Computed values

* the reactant complex of the gas-phase ligand exchange TiHI3 + BH3 → TiH2I2 + BH2I, singlet: ωB97X-D3(BJ) d(Ti–I) for the bond broken by the reaction 2.51 Å, Ti-I MBO (bond broken on reaction) 1.34, d(B–H) for the bond broken by the reaction 1.26 Å, B-H MBO (bond broken on reaction) 0.65, Ti–H distance (bond formed in the reaction) 1.92 Å, Ti–H Mayer BO (bond made in the reaction) 0.30